{"compound": "amorphous SiO2 with 4.1 OH/nm²", "system": "band of the rock of CH3 bonded to Si (mixed with the antisymmetric Si-C stretch of CH3 bonded to Si; the 3rd highest in wavenumber of 3 such; one mode per cell) at the reacting site after the step O-H* + SiMe3(NMe2) → O-SiMe2(NMe2)* + CH4, 1.5 nm² cell", "method": "r²SCAN+rVV10", "remark": "one small patch, and a learned potential made the glass; noisy force constants; the product may have lower forms", "share of the named motion in the band [%]": 59}